NbVO5 in Pmn21 by PET-OMat-S (machine-learned potential) -> V/N 14 Å^3/atom
Hf1 Pd1 Si1 in Pnma, #62, P = 15 GPa by PBE -> wavenumber of the lowest-lying optical phonon at the Brillouin zone centre (negative if imaginary) 107.4 1/cm